Simulation summary

| crystal | symmetry | system | functional | remark | workfunction [eV] |
|---|---|---|---|---|---|
| AlSc₅Zn₄ | P4/mmm | (110) surface plane, slab thickness = 9.3 Å | HSE06 | - | 3.91 |
| C₅HfTa₄ | I4/mmm | (110) surface plane, slab thickness = 8.9 Å | PBEsol | - | 3.51 |
| BRu | Immm | (010) surface plane, slab thickness = 12.3 Å | HSE06 | - | 5.50 |
| CaFeNiSi2 | I-4m2 | (100) surface, 11.6 Å film | r2SCAN | doubtful | 4.04 |
| CuGe₂Sr₂ | C2/m | (001) surface plane, slab thickness = 9.9 Å | PBEsol | - | 2.86 |
| Sm2O2S | P-3m1 | (10-11) surface, 5.9 Å film | PBEsol | - | 2.32 |
| Ag₅Cu₃ | C2/m | (100) surface plane, slab thickness = 9.0 Å | LDA | - | 4.51 |
| HfNb2Si2 | P4/mbm | (100) surface, 3.4 Å film | r2SCAN | - | 4.11 |
| Fe₃Ni | R3̄m | (0001) surface plane, slab thickness = 4.0 Å | HSE06 | - | 3.68 |
| Bi₂La₃Te | Immm | (001) surface plane, slab thickness = 13.8 Å | r2SCAN | - | 3.33 |
| PuRu | Pm3̄m | (110) surface plane, slab thickness = 11.7 Å | LDA | doubtful | 3.38 |
| Hf3TaS2Se6 | P2/m | sheet, 1 layer | r2SCAN+SOC | - | 5.01 |
| Au2Ag2SnBi | I4mm | (100) surface, 8.3 Å film | LDA | - | 4.54 |
| Ag₂Al | C2/c | (001) surface plane, slab thickness = 9.2 Å | MGGAC | - | 4.63 |
| C₂Hf₄InSb | - | (11-20) film, thickness ≈ 8 Å, indices referred to the ordered cell, As substituted for the outermost Sb | N12 | - | 3.35 |
| CsCl-type AlY | - | (110) surface plane, slab thickness = 10.1 Å | r2SCAN | - | 3.26 |